First-principles data

Task: estimate the r²SCAN result for a H interstitial (Hᵢ) in monoclinic Ni₁₉Dy₃B₁₀ (C2/m) (remark: 4f moments left out).
Answer: interstitial hydrogen binding energy -0.17 eV, effective volume of one added hydrogen atom 2.5 Å³ and net spin moment change of the simulation cell after inserting one hydrogen atom 0.00 Bohr magnetons

Task: estimate the r²SCAN result for a H interstitial (Hᵢ) in tetragonal PdLaGe₃ (I4mm).
Answer: interstitial hydrogen binding energy -0.80 eV, effective volume of one added hydrogen atom 5.0 Å³ and net spin moment change of the simulation cell after inserting one hydrogen atom 0.00 Bohr magnetons

Task: estimate the r²SCAN result for a H interstitial (Hᵢ) in monoclinic Pd₅As (C2/m).
Answer: interstitial hydrogen binding energy 0.00 eV, effective volume of one added hydrogen atom 4.0 Å³ and net spin moment change of the simulation cell after inserting one hydrogen atom 0.00 Bohr magnetons

Q: What does r²SCAN give for interstitial H in ErCu2Ge2 (I4/mmm) (remark: 4f moments left out)?
A: The interstitial hydrogen binding energy is -0.89 eV, the effective volume of one added hydrogen atom is 4.4 Å³ and the net spin moment change of the simulation cell after inserting one hydrogen atom is 0.00 Bohr magnetons.

Q: What does r²SCAN give for a H interstitial (Hᵢ) in hexagonal Mg₃Sc (P6₃/mmc)?
A: The interstitial hydrogen binding energy is 0.60 eV, the effective volume of one added hydrogen atom is 2.5 Å³ and the net spin moment change of the simulation cell after inserting one hydrogen atom is 0.00 Bohr magnetons.

Q: What does DFT-LDA give for a H interstitial (Hᵢ) in tetragonal BiPd₂Ca₅ (I4/mcm)?
A: The interstitial hydrogen binding energy is 1.04 eV, the effective volume of one added hydrogen atom is -4.7 Å³ and the net spin moment change of the simulation cell after inserting one hydrogen atom is 0.00 Bohr magnetons.

Q: What does BEEF-vdW give for a H interstitial (Hᵢ) in trigonal AlCo₂Si₂ (P3̄m1)?
A: The interstitial hydrogen binding energy is -0.83 eV, the effective volume of one added hydrogen atom is 2.5 Å³ and the net spin moment change of the simulation cell after inserting one hydrogen atom is 0.00 Bohr magnetons.

Q: What does r²SCAN give for a H interstitial (Hᵢ) in rhombohedral Si₄BC₄P (R3m)?
A: The interstitial hydrogen binding energy is -1.89 eV, the effective volume of one added hydrogen atom is 5.6 Å³ and the net spin moment change of the simulation cell after inserting one hydrogen atom is 1 Bohr magnetons.

Task: estimate the r²SCAN result for a H interstitial (Hᵢ) in hexagonal PdScSm (P6̄2m) (remark: 4f moments left out).
Answer: interstitial hydrogen binding energy 0.85 eV, effective volume of one added hydrogen atom 0.5 Å³ and net spin moment change of the simulation cell after inserting one hydrogen atom -1.11 Bohr magnetons

Task: estimate the r²SCAN result for a H interstitial (Hᵢ) in monoclinic Ni₂LuHo₂ (C2/m) (remark: 4f moments left out).
Answer: interstitial hydrogen binding energy 0.96 eV, effective volume of one added hydrogen atom 1.3 Å³ and net spin moment change of the simulation cell after inserting one hydrogen atom -1.16 Bohr magnetons

Q: What does r²SCAN give for a H interstitial (Hᵢ) in hexagonal Ga₅CoLu₃ (P6̄2m)?
A: The interstitial hydrogen binding energy is 0.19 eV, the effective volume of one added hydrogen atom is 1.2 Å³ and the net spin moment change of the simulation cell after inserting one hydrogen atom is 0.00 Bohr magnetons.

Task: estimate the DFT-LDA result for a H interstitial (Hᵢ) in orthorhombic Pd₄SrLi (Cmmm).
Answer: interstitial hydrogen binding energy 0.60 eV, effective volume of one added hydrogen atom 2.8 Å³ and net spin moment change of the simulation cell after inserting one hydrogen atom 0.00 Bohr magnetons

Task: estimate the r²SCAN result for a H interstitial (Hᵢ) in hexagonal AlNiTh (P6̄2m).
Answer: interstitial hydrogen binding energy 0.08 eV, effective volume of one added hydrogen atom 6.4 Å³ and net spin moment change of the simulation cell after inserting one hydrogen atom 0.00 Bohr magnetons

Q: What does r²SCAN give for a H interstitial (Hᵢ) in orthorhombic Pd₂YPr (Pmmn) (remark: 4f moments left out)?
A: The interstitial hydrogen binding energy is 0.46 eV, the effective volume of one added hydrogen atom is 1.3 Å³ and the net spin moment change of the simulation cell after inserting one hydrogen atom is 0.00 Bohr magnetons.

Task: estimate the r²SCAN result for a H interstitial (Hᵢ) in triclinic Al₃CuTe₅ (P1).
Answer: interstitial hydrogen binding energy -1.17 eV, effective volume of one added hydrogen atom 7.5 Å³ and net spin moment change of the simulation cell after inserting one hydrogen atom 0.77 Bohr magnetons

Task: estimate the r²SCAN result for a H interstitial (Hᵢ) in orthorhombic PdCa₂Sr (Cmcm).
Answer: interstitial hydrogen binding energy 0.80 eV, effective volume of one added hydrogen atom -1.6 Å³ and net spin moment change of the simulation cell after inserting one hydrogen atom 0.00 Bohr magnetons

Task: estimate the r²SCAN result for interstitial H in PrMg2 (P4/nmm) (remark: 4f moments left out).
Answer: interstitial hydrogen binding energy 0.63 eV, effective volume of one added hydrogen atom -3.1 Å³ and net spin moment change of the simulation cell after inserting one hydrogen atom -0.47 Bohr magnetons

Q: What does r²SCAN give for interstitial H in PrYThAl4 (Imm2) (remark: 4f moments left out)?
A: The interstitial hydrogen binding energy is 0.92 eV, the effective volume of one added hydrogen atom is -0.6 Å³ and the net spin moment change of the simulation cell after inserting one hydrogen atom is -0.86 Bohr magnetons.

Task: estimate the r²SCAN result for a H interstitial (Hᵢ) in orthorhombic InNi₂Gd₂ (Cmmm).
Answer: interstitial hydrogen binding energy 0.44 eV, effective volume of one added hydrogen atom 2.5 Å³ and net spin moment change of the simulation cell after inserting one hydrogen atom 0.11 Bohr magnetons

Q: What does r²SCAN give for interstitial H in Gd3Ni (Cmcm)?
A: The interstitial hydrogen binding energy is 0.90 eV, the effective volume of one added hydrogen atom is 1.3 Å³ and the net spin moment change of the simulation cell after inserting one hydrogen atom is -0.48 Bohr magnetons.

Task: estimate the r²SCAN result for a H interstitial (Hᵢ) in monoclinic Sm₂O₃ (samarium oxide) (C2/m) (remark: 4f moments left out).
Answer: interstitial hydrogen binding energy -2.23 eV, effective volume of one added hydrogen atom 3.9 Å³ and net spin moment change of the simulation cell after inserting one hydrogen atom 0.00 Bohr magnetons

Q: What does r²SCAN give for interstitial H in LaScPt (I4/mmm)?
A: The interstitial hydrogen binding energy is 0.82 eV, the effective volume of one added hydrogen atom is 0.6 Å³ and the net spin moment change of the simulation cell after inserting one hydrogen atom is 0.00 Bohr magnetons.

Task: estimate the r²SCAN result for a H interstitial (Hᵢ) in tetragonal PbPtCa₂ (P4/mmm).
Answer: interstitial hydrogen binding energy 0.51 eV, effective volume of one added hydrogen atom 1.9 Å³ and net spin moment change of the simulation cell after inserting one hydrogen atom 0.00 Bohr magnetons

Q: What does r²SCAN give for a H interstitial (Hᵢ) in hexagonal SnAl₃RuNi₄La₆ (P6̄m2)?
A: The interstitial hydrogen binding energy is 0.63 eV, the effective volume of one added hydrogen atom is 3.5 Å³ and the net spin moment change of the simulation cell after inserting one hydrogen atom is 0.00 Bohr magnetons.